formula & symmetry & theory & heat of formation [eV per atom] \\
\hline
FK$_{2}$N$_{2}$ & C2/m, no. 12 & PBEsol & -1.2 \\